Simulation summary

formula	space group	method	G_H [GPa]	E_VRH [GPa]	second-order elastic constant C11 [GPa]	second-order elastic constant C12 [GPa]	second-order elastic constant C13 [GPa]	second-order elastic constant C33 [GPa]
tetragonal Bi2 Ge1 Mg1	I-42d, tetragonal	N12	12.07	32.36	45.71	28.92	28.45	41.68